Simulation summary

Formula & Case & Functional & Remark & Result \\
\hline
bare copper(111) & reaction [C6H6N]* + Hf(OtBu)4 → OtBu* + [C6H6N]Hf(OtBu)3 (Hf(OtBu)4 = tetrakis(tert-butoxo)hafnium) at a full inhibitor layer of aniline (bound by aniline → C6H6N* + ½ H2; 5.4 per nm²), simulation cell cross-section 1.48 nm² & r2SCAN+rVV10 & a surface atom is drawn up, over an unknown barrier; an inhibitor lifts off the surface, over an unknown barrier; an unconfirmed saddle & QTAIM charge of the reacting Cu atom at the transition state 0.67 e; QTAIM charge of the reacting N atom at the transition state -1.30 e; QTAIM charge of the reacting Hf atom at the transition state 2.56 e; QTAIM charge of the reacting O atom at the transition state -1.19 e \\
Cu$_{2}$O(100) with 5.6 bridging OH/nm² (model of native copper oxide) & reaction HfCp2Cl2 → Hf(C5H5)2Cl* + Cl* (HfCp2Cl2 = dichlorobis(cyclopentadienyl)hafnium), simulation cell cross-section 1.43 nm² & r2SCAN+rVV10 & - & QTAIM charge of the reacting Cu atom at the transition state 0.62 e; QTAIM charge of the reacting O atom at the transition state -1.24 e; QTAIM charge of the reacting Hf atom at the transition state 2.30 e; QTAIM charge of the reacting Cl atom at the transition state -0.74 e \\